DFT results

Calculations on the reaction AcOH → OAc* + H* (by O-H scission; AcOH = acetic acid) on model Ru native oxide: disordered RuO2 overlayer on Ru(0001), 3.8 OH per nm² (1.57 nm² cell) with r2SCAN+rVV10 (remark: not checked against measurements; one patch of a glass that a learned potential made) yield a reaction energy to the adsorbed products, relative to the separated reactants of -1.51 eV.
With optB88-vdW//rev-vdW-DF2, we obtain for AlH3Cl(a) → AlH2Cl(a) + H(a) on NiAl(110)-Al/Ni (remark: this method puts whole depositions too far uphill) a reaction energy E_rxn, non-interacting separate adsorbates of -0.09 eV.
With rev-vdW-DF2 on r2SCAN+rVV10 geometries, we obtain for the reaction Si-O + HF → Si-F + H-O of one molecule with one Si-O bond in BPSG (Si28B6P4O75 model, Si:B:P = 14:3:2) (at one 1.61 Å bond picked as typical, with the attacked Si bonded to 4 O, and the leaving O to 2 Si at an angle of 137° to the bond) (remark: the same calculation in r2SCAN+rVV10 missed its lab check on reaction energies; the glass is a bond-switching model) a net reaction energy E_rxn (reference: molecule in vacuum and empty glass matrix, negative values favorable) of -0.06 eV.
With RPBE//rev-vdW-DF2, we obtain for the reaction Ti(CH3CH(CH3)O)4* → Ti(CH3CH(CH3)O)3(CH3C(CH3)O)* + H* on Si-terminated C54-TiSi2(111) (remark: this method puts whole depositions too far uphill) a reaction energy E_rxn, non-interacting separate adsorbates of 0.77 eV.
With r2SCAN+rVV10//rev-vdW-DF2, we obtain for the reaction cyclo[C(O)CCCHCHCHCHCH]* → CCCHCHCHCHCHCO* on Cu(111) (remark: not checked against measurements) a reaction energy E_rxn, non-interacting separate adsorbates of 0.09 eV.
Calculations on the elementary step MoO2Cl2* + B* → MoO2Cl* + BCl* on Mo(321) with optB88-vdW//rev-vdW-DF2 (remark: this method puts whole depositions too far uphill) yield a reaction energy E_rxn, non-interacting separate adsorbates of 0.12 eV.
With r2SCAN+rVV10//rev-vdW-DF2, we obtain for the surface reaction Ir(acac)2(ads) → Ir(acac)(ads) + acac(ads) on Ir(211) (acac: acetylacetonate) (remark: this method puts whole depositions too far uphill) a reaction energy E_rxn, non-interacting separate adsorbates of -0.45 eV.
Calculations on the reaction of adsorbed Al(CH3) with adsorbed H to form adsorbed Al and adsorbed CH4 on Ru(10-15) with RPBE//rev-vdW-DF2 (remark: this method puts whole depositions too far uphill) yield a reaction energy E_rxn, non-interacting separate adsorbates of 0.25 eV.
Calculations on the reaction [CHO2]* + HfCp(NMe2)3 → NMe2* + [CHO2]Hf(C5H5)(NMe2)2 (HfCp(NMe2)3 = (cyclopentadienyl)tris(dimethylamido)hafnium) at a full inhibitor layer of HCOOH (bound by HCOOH + OH* → CHO2* + H2O; 4.1 per nm²), less one molecule per cell, on amorphous SiO2 film surface with an areal OH density of 4.1/nm² (1.45 nm² cell) with HSE06-D3(BJ)//r2SCAN+rVV10 (remark: not checked against measurements; one patch of a glass that a learned potential made; the slab has a lower form) yield a reaction energy to the adsorbed products, relative to the separated reactants of -0.67 eV.
With r2SCAN+rVV10, we obtain for the reaction Sn (adatom) + Si (top layer) → Sn (top layer) + Si (adatom) (an adatom's exchange into the top layer) on clean Si(001)-(2×1) surface, εxx = εyy = −1.5% (2.29 nm² cell) (remark: not checked against measurements; a bare dimer is flat rather than buckled in some state) an energy change of the reaction of 0.22 eV.
Calculations on the surface reaction Al(CH3)2Cl(ads) + TiI4(ads) → Al(CH3)2ClI(ads) + TiI3(ads) on Al-terminated Al3Ti(110) with optB88-vdW//rev-vdW-DF2 (remark: this method puts whole depositions too far uphill; an adsorbate has partly split) yield a reaction energy E_rxn, non-interacting separate adsorbates of -0.18 eV.
Calculations on hydrogen transfer from adsorbed Ta(NH2)Br3 to the N-terminated ε-TaN(10-11) surface to form adsorbed Ta(NH)Br3 with optB88-vdW//rev-vdW-DF2 (remark: this method puts whole depositions too far uphill) yield a reaction energy E_rxn, non-interacting separate adsorbates of -0.92 eV.
With rev-vdW-DF2, we obtain for the reaction SiCl3N(CH3)2* → SiCl2N(CH3)2* + Cl* on Si-terminated NbSi2(10-12) (remark: not checked against measurements) a reaction energy E_rxn, non-interacting separate adsorbates of -1.52 eV.
With rev-vdW-DF2, we obtain for the decomposition of the NH adsorbate to H and N adatoms on cobalt (0001) (remark: not checked against measurements) a reaction energy E_rxn, non-interacting separate adsorbates of 0.06 eV.
With rev-vdW-DF2, we obtain for the elementary step *N(CH3)2 + *H2O → *HN(CH3)2 + *OH on the W(110) surface (remark: not checked against measurements) a reaction energy E_rxn, non-interacting separate adsorbates of -0.58 eV.
Calculations on the reaction SiH2CH3* → CH3* + SiH2* on Si-terminated Mo5Si3(110) with RPBE//rev-vdW-DF2 (remark: not checked against measurements) yield a reaction energy E_rxn, non-interacting separate adsorbates of 0.65 eV.
Calculations on Al(Me-amd)(CH3)2(ads) → Al(CH3)2(ads) + Me-amd(ads) on RhAl(110) (Al/Rh-terminated) (Me-amd: N,N'-dimethylacetamidinate) with r2SCAN+rVV10//rev-vdW-DF2 (remark: this method puts whole depositions too far uphill) yield a reaction energy E_rxn, non-interacting separate adsorbates of 0.03 eV.
With r2SCAN+rVV10, we obtain for the reaction SnH2* → Sn* + H2(g) (elimination from an adsorbed fragment; the group's H leaves with one of its own H atoms) bridging neighbouring atoms of two dimers in one row (Si and Si) on (001)-(2×1) surface of Si, clean away from the reaction site (2.36 nm² cell) (remark: not checked against measurements; a state with two lone dangling bonds may have a lower, spin-polarized form) a ΔE_rxn (separated products) of 0.36 eV, an energy of reaction to the adsorbed products (desorption not included) of 0.29 eV and a desorption energy E_des (gaseous product) of 0.07 eV.
With r2SCAN+rVV10//rev-vdW-DF2, we obtain for the reaction Hf(N(CH3)2)3N* → Hf(N(CH3)2)3* + N* on Hf/N-terminated HfN(100) (remark: this method puts whole depositions too far uphill; the program warned about an electronic state) a reaction energy E_rxn, non-interacting separate adsorbates of 2.65 eV.
With optB88-vdW//rev-vdW-DF2, we obtain for the reaction CH3C(CH2)CH2* → tmm* + H* on Mo/N-terminated β-Mo2N(001) (tmm: trimethylenemethane) (remark: not checked against measurements; the program warned about an electronic state) a reaction energy E_rxn, non-interacting separate adsorbates of -0.45 eV.
Calculations on the reaction O-H* + Mo(NMe2)4 → O-Mo(NMe2)3* + HNMe2 (Mo(NMe2)4 = tetrakis(dimethylamido)molybdenum) on amorphous Al2O3 with 7.2 OH per nm² (1.11 nm² cell) with r2SCAN+rVV10 (remark: not checked against measurements; a structure isn't fully relaxed; one patch of a glass that a learned potential made; the slab has a lower form) yield a reaction energy to the adsorbed products, relative to the separated reactants of -1.51 eV and a desorption energy E_des of the gas-phase product of 0.67 eV.
Calculations on the reaction [C4H12NSi]* + Ru(tmm)(CO)3 → [C4H12NSi]Ru(tmm)(CO)2* + CO (Ru(tmm)(CO)3 = tricarbonyl(trimethylenemethane)ruthenium) at a full inhibitor layer of bis(dimethylamino)dimethylsilane (bound by SiMe2(NMe2)2 + H* → SiC4H12N* + C2H7N; 1.4 per nm²), less one molecule per cell, on Cu2O(100) with 5.6 bridging OH per nm² (a model of copper's native oxide) (1.43 nm² cell) with r2SCAN+rVV10 (remark: not checked against measurements) yield a reaction energy to the adsorbed products, relative to the separated reactants of 0.50 eV and a reaction energy to the fully separated products, referenced to the separated reactants of 0.88 eV.
With optB88-vdW//r2SCAN+rVV10, we obtain for the reaction O-H* + Ru(EtCp)2 → O-Ru(EtCp)* + EtCpH (Ru(EtCp)2 = bis(ethylcyclopentadienyl)ruthenium) at a full inhibitor layer of 3-hexyne (bound by hexyne + H* → C6H11*; 2.7 per nm²) on amorphous TiO2 film surface with an areal OH density of 4.1/nm² (1.46 nm² cell) (remark: not checked against measurements; one patch of a glass that a learned potential made) a reaction energy to the adsorbed products, relative to the separated reactants of 1.82 eV.
With r2SCAN on r2SCAN+rVV10 geometries, we obtain for the reaction Si-CH3 + NH3 → Si-NH2 + CH4 of one molecule with one Si-CH3 bond in Si30C10O55H30 supercell representing OSG (SiCOH) with 1 terminal methyl per 3 Si (at one 1.83 Å bond picked for a low transition state, with the attacked Si bonded to 3 O and 1 C, and the leaving C to 3 H and 1 Si at angles of 110°, 111° and 112° to the bond) (remark: the same calculation in r2SCAN+rVV10 missed its lab check on reaction energies; the glass is a bond-switching model) a reaction energy E_rxn (w.r.t. the isolated molecule and bare glass, by-product outgassed, negative if downhill) of -0.84 eV.
With RPBE//rev-vdW-DF2, we obtain for the surface reaction cyclo[CH(SiI2)CHCHCHCH](ads) → Cp(ads) + SiI2(ads) on Si-terminated PtSi(011) in the b < a < c setting (remark: not checked against measurements) a reaction energy E_rxn, non-interacting separate adsorbates of 0.19 eV.
With r2SCAN+rVV10//rev-vdW-DF2, we obtain for the reaction TaCl5* + H* → TaCl4* + HCl* on Si-terminated TaSi2(10-12) (remark: this method puts whole depositions too far uphill) a reaction energy E_rxn, non-interacting separate adsorbates of 1.17 eV.
With r2SCAN+rVV10//rev-vdW-DF2, we obtain for the reaction Ir(acac)3* + H* → Ir(acac)2* + Hacac* on Si-terminated IrSi(011) (axes b < a < c) (Hacac: acetylacetone (enol), acac: acetylacetonate) (remark: this method puts whole depositions too far uphill) a reaction energy E_rxn, non-interacting separate adsorbates of -3.03 eV.
Calculations on CH3O(a) → CH3(a) + O(a) on NiSi(111)-Ni/Si with rev-vdW-DF2 (remark: not checked against measurements) yield a reaction energy E_rxn, non-interacting separate adsorbates of -1.38 eV.
With HSE06-D3(BJ)//r2SCAN+rVV10, we obtain for the reaction O-[C3H9Si]* + Hf(NMe2)4 → O-Hf(NMe2)3* + [C3H9Si]NMe2 (Hf(NMe2)4 = tetrakis(dimethylamido)hafnium) at a full inhibitor layer of (diethylamino)trimethylsilane (bound by SiMe3(NEt2) + H* → SiC3H9* + C4H11N; 2.5 per nm²), less one molecule per cell, on amorphous HfO2 film surface with an areal OH density of 6.7/nm² (1.19 nm² cell) (remark: not checked against measurements; one patch of a glass that a learned potential made; other bonds change too) a reaction energy to the adsorbed products, relative to the separated reactants of -1.44 eV and a reaction energy to the fully separated products, referenced to the separated reactants of -0.56 eV.
Calculations on the reaction Rh(hfac)* → Rh* + hfac* on Rh(111) (hfac: hexafluoroacetylacetonate) with r2SCAN+rVV10//rev-vdW-DF2 (remark: this method puts whole depositions too far uphill; the slab's lower magnetic state isn't used) yield a reaction energy E_rxn, non-interacting separate adsorbates of 0.03 eV.
With PBE0-D3(BJ) on r2SCAN+rVV10 geometries, we obtain for the reaction Si-H + H2O → Si-OH + H2 of one molecule with one Si-H bond in amorphous SiN:H containing 20 at.% hydrogen (modeled as Si44N62H26) (at one 1.48 Å bond picked for a low product, with the attacked Si bonded to 1 H and 3 N, and the leaving H to 1 Si) (remark: the same calculation in r2SCAN+rVV10 missed its lab check on reaction energies; the glass is a bond-switching model) a reaction energy E_rxn (w.r.t. the isolated molecule and bare glass, by-product outgassed, negative if downhill) of -1.31 eV.
Calculations on the reaction Rh(cyclo[CCHCHCHCH])(CO)2* → Rh(CO)2* + cyclo[CCHCHCHCH]* on Si-terminated MnP-type RhSi(011) (axes b < a < c) with optB88-vdW//rev-vdW-DF2 (remark: this method puts whole depositions too far uphill) yield a reaction energy E_rxn, non-interacting separate adsorbates of -0.35 eV.